Simulation summary

compound; space group; case; method; remark; result
the gas-phase ion-pair formation e⁻ + Y(OMe) → Y⁺ + OCH3⁻ + e⁻; -; -; CCSD(T)//ωB97X-D3(BJ); "not checked against measurements; a ground state's spin is unsure"; reaction threshold energy from thermochemistry at 0 K 9.88 eV
cassiterite (SnO₂); -; vacancy on the O sublattice, defects of charge +2 at 1×10²⁰ cm⁻³, no scattering by free electrons or holes, mean over crystal directions; PBEsol (partly with r2SCAN force constants) + T-matrix and Boltzmann transport; "the same calculation in r2SCAN missed its lab check on dopants that give free carriers; the defect's scattering is probably a little low; a lower structure may have been missed; this charge state may not be the stable one"; "phonon thermal conductivity kph at 300 K for a Casimir length of 20 nm 9.09 W/m-K; phonon thermal conductivity kph at 300 K for a Casimir length of 100 nm 15.4 W/m-K; phonon thermal conductivity kph at 300 K for a Casimir length of 1000 nm 22.5 W/m-K"
aqueous equilibrium [Ru(H2O)6]³⁺ + C6H6NO6³⁻ ⇌ [Ru(C6H6NO6)(H2O)2] + 4 H2O; -; ligand, in any protonation state: nitrilotriacetate; r2SCAN-D4/SMD//B3LYP-D4 with 12 explicit outer waters; "the same calculation in ωB97M-V/SMD missed its lab check; the method's mean absolute error on like measurements is 1.9 log units"; log10 of the association constant at 25 °C 29.7
bare TiN(100) surface; -; "surface Ti atom (bonded to 5 N, and to O of the adsorbate; 0.2 Å above the adsorbate-free surface's top heavy atom; one of 2 alike) beside reacted H2O2 (split into 2 × OH (on Ti)), surface coverage 0.86 nm⁻²"; r2SCAN on r2SCAN+rVV10 geometries; other products may be lower; "Ti Bader charge (ground state) 2.03 e; atoms-in-molecules (AIM) charge on Ti with the core vacancy present and its charge counted 1.67 e; highest minus lowest initial-state Ti 2p3/2 core-level shift (CLS) among like atoms 0.06 eV"
a-Si₃N₄ with an areal density of 4.3 per nm² for NH₂ and 4.3 per nm² for NH; -; "reaction N-H* + HfCl4 → N-HfCl3* + HCl at a full inhibitor layer of acetylacetone (enol) (bound by Hacac + NH2* → C5H7O2* + NH3; 3.4 per nm²), 1.16 nm² periodic slab model"; r2SCAN+rVV10; "an unconfirmed saddle; one patch of a glass that a learned potential made; the slab has a lower form"; "atoms-in-molecules (AIM) charge of the reacting H atom at the transition state 0.34 e; atoms-in-molecules (AIM) charge of the reacting Hf atom at the transition state 2.55 e; atoms-in-molecules (AIM) charge of the reacting Cl atom at the transition state -0.34 e"
amorphous ternary oxide containing indium and zinc in a mole ratio of 1 to 5; -; "O atom (bonded to 1 In and 3 Zn; 3.56 Å from the defect) at an O vacancy holding one H (charge +1; as H on metal; the missing O was bonded to 4 Zn; nearest metals Zn at 1.9 Å, Zn at 2.0 Å, Zn at 2.0 Å, Zn at 2.8 Å and Zn at 3.1 Å)"; DFT-r2SCAN; "not checked against measurements; a learned potential made the glass; without the cell's charged background, about 0.2 eV higher per unit of positive charge; with the core hole its sign may differ"; "O 1s BE shift (initial state only) vs. mean O BE of the defect-free film -0.08 eV; defect-induced initial-state shift in the O 1s binding energy of the same atom 0.03 eV"
gaseous InMe2(nPr)⁺; -; doublet, cation of: dimethyl(propyl)indium; ωB97X-D3(BJ); -; "Hirshfeld charge q(In) 0.74 e; stockholder (Hirshfeld) charge on each methyl ligand -0.03 e; Hirshfeld charge on the propyl ligand 0.32 e; Hirshfeld spin population on the In atom 0.14; Hirshfeld spin population per CH3 ligand 0.04; Hirshfeld spin population on the propyl ligand 0.78"
a-InGaZnO₄ (low density, 4.75 g/cc); -; O atom (neighbours Ga at 1.86 Å (which has 4 O), Ga at 1.86 Å (4 O), Zn at 2.03 Å (4 O)), melt-quench model no. 3, without defects; LAK ΔSCF on r2SCAN geometries; "not checked against measurements; a learned potential made the glass"; ΔBE(O 1s) relative to the O mean in the defect-free film 0.20 eV
one H atom captured by and sitting in an O vacancy of amorphous Ga₂O₃; -; q = 0, H–Ga = 1.58 and 1.73 Å, nearest O at 2.46 Å from H; DFT-r2SCAN; a learned potential made the glass; Bader atomic charge of H -0.44 e
bare Ru(0001); -; "reaction [S]* + Ru(EtCp)2 → EtCp* + [S]Ru(EtCp) (Ru(EtCp)2 = bis(ethylcyclopentadienyl)ruthenium) at a full inhibitor layer of benzenethiol (bound by PhSH → C6H5* + S* + ½ H2; 1.9 per nm²), 1.57 nm² cell, gas at 10 Pa"; transition-state theory on rev-vdW-DF2//r2SCAN+rVV10; "not checked against measurements; from a constrained structure, not a true saddle; the separated products may be too high; with estimated vibrations"; "base-10 logarithm of the per-site net rate in s⁻¹ at 150 °C, assuming no competing reactions -51.6; base-10 logarithm of the per-site net rate in s⁻¹ at 250 °C, assuming no competing reactions -41.2; base-10 logarithm of the per-site net rate in s⁻¹ at 350 °C, assuming no competing reactions -34.1"
loss of one O atom from adsorbed CH₃CO to the Al/Rh-terminated RhAl(110) surface, leaving CH₃C* and O*; -; -; harmonic transition-state theory on optB88-vdW//rev-vdW-DF2; the same calculation in rev-vdW-DF2 missed its lab check on barriers; "decadic logarithm of the forward rate coefficient in s⁻¹ at 200 °C 0.6; decadic logarithm of the forward rate coefficient in s⁻¹ at 300 °C 2.6; decadic logarithm of the forward rate coefficient in s⁻¹ at 400 °C 4.0; lg(k_rev/s⁻¹) at 300 °C, site-normalised, unit coverages 2.3"
PtSi; Pnma; free-standing 0.44 nm diameter [001] nanowire, 6 atoms per repeat, as Pt3Si3, 300 K, current along the wire; PBEsol on rescaled r2SCAN geometries; "not checked against measurements; partly reconstructed from the ideal cut"; "G_ball (ΔEF = -0.2 eV) 0.427 G₀; G_ball (ΔEF = -0.1 eV) 0.0115 G₀; G_ball (ΔEF = +0.1 eV) 0.0066 G₀; G_ball (ΔEF = +0.2 eV) 0.260 G₀"
Heusler Cu2HfAl; Fm-3m; (111) top surface, current along [10-1], single crystal with fully diffuse surfaces; r2SCAN + a Boltzmann size-effect model; "not checked against measurements; its bulk resistivity comes from a calculation that missed its lab check"; "film resistivity ρ at t = 5 nm, T = 295 K 27.7 μΩ·cm; film resistivity ρ at t = 10 nm, T = 295 K 19.9 μΩ·cm; film resistivity ρ at t = 20 nm, T = 295 K 16.1 μΩ·cm"
Mo₅Ge₃; I4/mcm; r²SCAN geometry; HSE06 + Boltzmann transport with a constant mean free path; the same calculation in r2SCAN missed its lab check; "295 K Hall concentration (unsigned, from the mean Hall coefficient) 2.21 ×10²² cm⁻³; Hall mobility per nm of mean free path at 295 K 1.57 cm²/(V s)"
surface reaction cyclo[CH₂CHCHCHCHCHCHCH]* → cyclo[CCHCH₂CHCHCHCHCH]* + H* on a θ-CuAl₂(001) surface terminated by Al; -; -; RPBE//rev-vdW-DF2; the surface itself rearranges; activation barrier relative to the adsorbed reactant 1.72 eV
an O vacancy near the interface of amorphous Al2O3 on amorphous In3GaZn2O8; -; 5.1 Å into the amorphous Al2O3 from interface 2, total charge +1, reaction: H in the O vacancy → the vacancy + H on a nearby anion; HISS + transition-state theory with a kT/h prefactor; "one path at one site in one model; not checked against measurements"; "log10 of the ZPE-corrected forward rate constant in s⁻¹ at 125 °C -17.7; log10 of the ZPE-corrected forward rate constant in s⁻¹ at 400 °C -5.0; log10 of the ZPE-corrected reverse rate constant in s⁻¹ at 125 °C 4.3; log10 of the ZPE-corrected reverse rate constant in s⁻¹ at 400 °C 8.0"